Simulation summary

At the HISS level, indium interstitial near the heterointerface of an amorphous HfO2 film on amorphous In3GaZn2O8 (2.3 Å into the amorphous In3GaZn2O8 from interface 1, bonded to 5 O at charge +3, bonded to 1 In + 4 O at charge +1) (remark: one site in one model; the glass itself may hold the carrier; includes a wider rearrangement of the stack; the same calculation in HSE06 missed its lab check) shows a thermodynamic charge-state transition energy (+3/+1) measured from the valence band top of amorphous In3GaZn2O8 of 2.96 eV.